Density: calculated and measured

ScBr3 (R-3)
- lab: 3.91 g/cm³ (293 K)
- calculated, r²SCAN+D3(BJ): 3.914 g/cm³
- calculated, r²SCAN+D4: 3.86 g/cm³
- calculated, r²SCAN+rVV10: 3.95 g/cm³

chalcopyrite ZnSiAs2 (I-42d)
- lab: 4.69 g/cm³ (298 K, pycnometry)
- lab: 4.72 g/cm³ (X-ray)
- lab: 4.7 g/cm³ (chalcopyrite)
- calculated, HSE06+D3: 4.86 g/cm³
- calculated, hybrid DFT (HSE06): 4.66 g/cm³
- calculated, DFT (PBE): 4.538 g/cm³

TiO(SO4)·H2O (P212121)
- lab: 2.71 g/cm³ (orthorhombic)
- calculated, DFT (r2SCAN): 2.73 g/cm³
- calculated, r²SCAN+rVV10: 2.81 g/cm³

defect chalcopyrite ZnAl2Se4
- lab: 4.37 g/cm³ (direct experimental density, not x-ray)
- calculated, hybrid DFT (HSE06): 4.24 g/cm³
- calculated, DFT (r2SCAN): 4.27 g/cm³
- calculated, DFT (PBE): 4.157 g/cm³

Ba(BrO3)2·H2O (C2/c)
- lab: 3.99 g/cm³ (monoclinic, 298 K)
- lab: 3.95 g/cm³
- calculated, r²SCAN+rVV10: 4.07 g/cm³
- calculated, DFT (r2SCAN): 3.95 g/cm³

tetragonal BaC2 (I4/mmm)
- lab: 3.895 g/cm³ (tetragonal, X-ray)
- lab: 3.9 g/cm³ (X-ray density)
- calculated, hybrid DFT (HSE06): 3.88 g/cm³
- calculated, DFT (PBEsol): 4.016 g/cm³
- calculated, PBE0: 3.88 g/cm³

CeSF (P4/nmm)
- lab: 5.67 g/cm³ (tetragonal PbFCl type, X-ray density)
- lab: 5.678 g/cm³ (tetragonal PbFCl type, X-ray density)
- calculated, DFT (PBE): 5.73 g/cm³
- calculated, DFT (PBEsol): 6.111 g/cm³
- calculated, DFT (r2SCAN): 5.72 g/cm³

(PCl4)(ICl2) (P-421m)
- lab: 2.53 g/cm³ (tetragonal, single crystal, X-ray density from lattice constants, X-ray diffraction)
- calculated, HSE06+D3: 2.33 g/cm³
- calculated, r²SCAN+rVV10: 2.56 g/cm³
- calculated, r²SCAN+D4: 2.49 g/cm³

Ge(SeO3)2 (Pa-3)
- lab: 4.64 g/cm³ (β, cubic, single crystal, X-ray density from lattice parameters)
- calculated, r²SCAN+rVV10: 4.67 g/cm³
- calculated, r²SCAN+D4: 4.63 g/cm³
- calculated, DFT (r2SCAN): 4.57 g/cm³

Cs2S5 (P212121)
- lab: 3.15 g/cm³ (orthorhombic)
- lab: 3.19 g/cm³
- calculated, r²SCAN+rVV10: 3.24 g/cm³

Pb2Ga2S5 (Pbca)
- lab: 5.85 g/cm³ (orthorhombic, calculated from lattice parameters, X-ray diffraction)
- calculated, r²SCAN+rVV10: 5.74 g/cm³
- calculated, DFT (r2SCAN): 5.59 g/cm³

K2SnTe5 (I4/mcm)
- lab: 5.08 g/cm³ (tetragonal, direct density measurement)
- lab: 5.02 g/cm³ (tetragonal, X-ray density)
- calculated, HSEsol: 5.12 g/cm³
- calculated, r²SCAN+rVV10: 5.03 g/cm³
- calculated, DFT (r2SCAN): 4.84 g/cm³

SrGeO3 (P-1)
- lab: 4.47 g/cm³ (triclinic, direct density measurement)
- calculated, DFT (r2SCAN): 4.59 g/cm³
- calculated, hybrid DFT (HSE06): 4.55 g/cm³

MnFeSiO4 (Pnma)
- lab: 4.249 g/cm³ (olivine, 298 K, X-ray diffraction)
- calculated, r²SCAN+U: 4.27 g/cm³
- calculated, r²SCAN+U+rVV10: 4.31 g/cm³
- calculated, DFT (r2SCAN): 4.33 g/cm³

PbYb2Se4 (Pnma)
- lab: 7.776 g/cm³ (orthorhombic, calculated from X-ray cell)
- calculated, r²SCAN+rVV10: 7.71 g/cm³

chalcopyrite MgSiP2
- lab: 2.29 g/cm³ (chalcopyrite, from lattice constants)
- lab: 2.296 g/cm³ (chalcopyrite, X-ray)
- lab: 2.3 g/cm³ (chalcopyrite, 298 K, X-ray)
- calculated, DFT (PBEsol): 2.292 g/cm³
- calculated, DFT-LDA: 2.34 g/cm³
- calculated, DFT (r2SCAN): 2.28 g/cm³